First-principles data

orthorhombic Cl$_2$H$_5$N in Imm2 by r²SCAN+D3(BJ) → V/N 13.6 Å³/atom
monoclinic AlO$_6$PbSnTi in Pm by SevenNet-l3i5 (machine-learned potential) (remark: doubtful: the cell and its end members may not have kept one structure) → mixing energy relative to PbTi$_2$SnO$_6$ and PbAl$_2$SnO$_6$ in the Amm2 structure 33.86 meV per atom
tetragonal CoGe$_2$Hf in P4/nmm by LDA → V/N 15.0 Å³/atom
cubic NbSi in Fm$\bar{3}$m by MACE-MPA-0 (machine-learned potential) → formation energy -0.23 eV/atom
MgZn5Te6 in P-31m by HSE06 → calculated band gap 0.00 eV
trigonal SSe$_2$TeZr$_2$ in P3m1 by rVV10 → elastic tensor component C$_{33}$ 43.50 GPa, elastic tensor component C$_{44}$ 10.61 GPa, ν$_H$ 0.251
orthorhombic Be$_3$CdTe$_4$ in Pmm2 by PET-OMat-S (machine-learned potential) → arithmetic mean of the Voigt and Reuss shear moduli 28.19 GPa, Young's modulus (Voigt–Reuss–Hill average) 70.98 GPa, ν$_H$ 0.259, speed of sound (longitudinal, polycrystalline) 4.062 km/s, aggregate shear-wave velocity V$_S$ 2.316 km/s, elastic Debye temperature θ$_D$ 259.8 K
PbSn in Pmma by MS0 → electronic density of states near the Fermi level (within about 0.2 eV) 0.177 states/eV per atom, ⟨v$_F$⟩ 6.961 10⁵ m/s
tetragonal SeTe$_5$Zn$_6$ in P$\bar{4}$m2 by Stillinger-Weber (force field) (remark: without LO-TO splitting) → ω$_{max}$(Γ) 304 cm⁻¹
hexagonal CSScY in P6$_3$mc by HSE06 (remark: doubtful) → calculated lowest direct band-gap energy E$_{dir}$ 1.242 eV
AlBAsSb in Pmm2 by PET-OMat-S (machine-learned potential) → V/N 21.3 Å³/atom
tetragonal Ca$_3$GaZn$_2$ in P4/mmm, -0.5% (100) biaxial strain by PET-OMAD-S (machine-learned potential) → V/N 23.5 Å³/atom
tetragonal Hf$_2$MnRh in P4/mmm, +1.6% axial strain in the [110] direction by HSE06 (remark: doubtful) → ⟨v$_F$⟩ 4.658 10⁵ m/s
tetragonal Cd$_5$Cu in P4/mmm, in the unit cell of Au$_5$Cu by r²SCAN → average distance from each atom to its closest neighbor 2.768 Å, mean Cd-site bond distance (CN = 12) 2.889 Å
RbAuH3 in I4/mmm by r²SCAN → orientationally averaged electronic relative permittivity ε$_r$,∞ 4.601, orientationally averaged refractive index in the long-wavelength limit 2.145, n$_e$ − n$_o$ -0.203
tetragonal rubidium tetrabromozincate (Rb$_2$ZnBr$_4$) in I4/mmm by HSE06 → calculated lowest direct band-gap energy E$_{dir}$ 3.805 eV